At the r²SCAN+rVV10 level, tetragonal Ag2CdSiTe4 (space group #121) (temperature: 300) shows a κL along the highest-κ direction at 300 K (r2SCAN, BTE) of 0.79 W/mK, a direction-averaged phonon thermal conductivity of the isotopically pure crystal at 300 K from the Boltzmann transport equation with r2SCAN of 0.73 W/mK, a proportion of heat-carrying phonon scattering due to four-phonon interactions in an r2SCAN BTE calculation at 300 K of 32.8 %, a Λ50 at 300 K (phonon BTE, r2SCAN) of 13.2 nm, an a-axis lattice thermal conductivity at 300 K (r2SCAN, phonon BTE) of 0.79 W/mK and a lattice thermal conductivity along the b axis at 300 K (BTE, r2SCAN) of 0.79 W/mK.
At the DFT-r2SCAN level, tetragonal BeCO3 (space group #91) (temperature: 300, grain: 20) shows a κL along the highest-κ direction at 300 K (r2SCAN, BTE) of 5.58 W/mK, a direction-averaged phonon thermal conductivity of the isotopically pure crystal at 300 K from the Boltzmann transport equation with r2SCAN of 4.63 W/mK, a proportion of heat-carrying phonon scattering due to four-phonon interactions in an r2SCAN BTE calculation at 300 K of 40.7 %, a Λ50 at 300 K (phonon BTE, r2SCAN) of 5.9 nm, an a-axis lattice thermal conductivity at 300 K (r2SCAN, phonon BTE) of 5.58 W/mK and a lattice thermal conductivity along the b axis at 300 K (BTE, r2SCAN) of 5.58 W/mK.
At the r²SCAN+rVV10 level, tetragonal CdSb2 (space group #98) (temperature: 300) shows a κL along the highest-κ direction at 300 K (r2SCAN, BTE) of 2.52 W/mK, a direction-averaged phonon thermal conductivity of the isotopically pure crystal at 300 K from the Boltzmann transport equation with r2SCAN of 1.73 W/mK, a proportion of heat-carrying phonon scattering due to four-phonon interactions in an r2SCAN BTE calculation at 300 K of 14.6 %, a Λ50 at 300 K (phonon BTE, r2SCAN) of 41.8 nm, an a-axis lattice thermal conductivity at 300 K (r2SCAN, phonon BTE) of 1.33 W/mK and a lattice thermal conductivity along the b axis at 300 K (BTE, r2SCAN) of 1.33 W/mK.
According to DFT-r2SCAN, tetragonal Cs2ZnAlAs2I (space group #119) (temperature: 300) has a κL along the highest-κ direction at 300 K (r2SCAN, BTE) of 1.92 W/mK, a direction-averaged phonon thermal conductivity of the isotopically pure crystal at 300 K from the Boltzmann transport equation with r2SCAN of 1.51 W/mK, a four-phonon contribution to the total scattering rate of heat-carrying phonons at 300 K (r2SCAN) of 19 %, a Λ50 at 300 K (phonon BTE, r2SCAN) of 7.6 nm, an a-axis lattice thermal conductivity at 300 K (r2SCAN, phonon BTE) of 1.92 W/mK and a lattice thermal conductivity along the b axis at 300 K (BTE, r2SCAN) of 1.92 W/mK.